Computed values

r2SCAN+rVV10 run on MnN4H8Cl2 (C2/m) finished: net magnetic moment μ = 0.00 μB/atom
HSEsol run on Te2Cl (ditellurium chloride) (C2/m) finished: net magnetic moment μ = 0.00 μB/atom
r2SCAN meta-GGA run on BeSiO3 (R-3m) finished: net magnetic moment μ = 0.00 μB/atom
r2SCAN meta-GGA run on PaRu2In (Fm-3m) finished: net magnetic moment μ = 0.00 μB/atom
DFT (PBE) run on CrS (chromium monosulfide) (Pbcm) finished: net magnetic moment μ = 0.00 μB/atom
r2SCAN+rVV10 run on RbBaAlF6 (F-43m) finished: net magnetic moment μ = 0.00 μB/atom
r2SCAN meta-GGA run on IrInSr2O6 double perovskite finished: net magnetic moment μ = 0.00 μB/atom
r2SCAN meta-GGA run on FeVN2 (P63/mmc) finished: net magnetic moment μ = 1.00 μB/atom
HSE06 hybrid DFT run on hexagonal gadolinium(III) oxide finished: net magnetic moment μ = 0.00 μB/atom
r2SCAN meta-GGA run on Fe2BaSe4 (I422) finished: net magnetic moment μ = 0.00 μB/atom
r2SCANh run on InRbH2 (Cmcm) finished: net magnetic moment μ = 0.00 μB/atom
DFT (PBE) run on BeCo3Mn3B2 (P-6) finished: net magnetic moment μ = 1.21 μB/atom
r2SCAN+rVV10 run on TiIn2Br6 (P-31m) finished: net magnetic moment μ = 0.00 μB/atom
r2SCAN+rVV10 run on HfThTe4 (P2/m) finished: net magnetic moment μ = 0.00 μB/atom
r2SCAN meta-GGA run on MoRh3 (Pm-3m) finished: net magnetic moment μ = 0.00 μB/atom
r2SCAN meta-GGA run on MnO2 (I41/amd) finished: net magnetic moment μ = 0.00 μB/atom
r2SCAN meta-GGA run on OsLiCs2O6 (Fmm2) finished: net magnetic moment μ = 0.00 μB/atom
r2SCAN meta-GGA run on TiGe2O6 (P4_2/mnm) finished: net magnetic moment μ = 0.00 μB/atom
r2SCAN meta-GGA run on NiMnSr2Si2 (P4/nmm) finished: net magnetic moment μ = 0.00 μB/atom
HSEsol run on AgCsBr3 (I4/mmm) finished: net magnetic moment μ = 0.00 μB/atom
r2SCAN meta-GGA run on Sn2Cu2Pb6Se9 (C2/m) finished: net magnetic moment μ = 0.00 μB/atom
r2SCAN meta-GGA run on Lu2NbO6H (Cc) finished: net magnetic moment μ = 0.00 μB/atom
rev-vdW-DF2 run on Zr4Y2CN2 (P-3m1) finished: net magnetic moment μ = 0.00 μB/atom
r2SCAN meta-GGA run on Mo2LuCsO8 (P-3m1) finished: net magnetic moment μ = 0.00 μB/atom
HSE06 hybrid DFT run on SrAgSb (P63/mmc) finished: net magnetic moment μ = 0.00 μB/atom
r2SCAN meta-GGA run on ReLaN3 (R-3c) finished: net magnetic moment μ = 0.00 μB/atom
r2SCAN meta-GGA run on NiSrH3 (Pm-3m) finished: net magnetic moment μ = 0.00 μB/atom
r2SCAN+rVV10 run on Mn2TiN (P4/nmm) finished: net magnetic moment μ = 0.06 μB/atom
r2SCAN meta-GGA run on Al5V11 (Pm-3m) finished: net magnetic moment μ = 0.00 μB/atom
r2SCAN meta-GGA run on Al3ZnNi2Sc3 (P-62m) finished: net magnetic moment μ = 0.00 μB/atom
r2SCANh run on PoO2 (Fm-3m) finished: net magnetic moment μ = 0.00 μB/atom
HSE06+D3 run on Ni(NH3)2Cl2 (diamminenickel(II) chloride) (Cm) finished: net magnetic moment μ = 0.00 μB/atom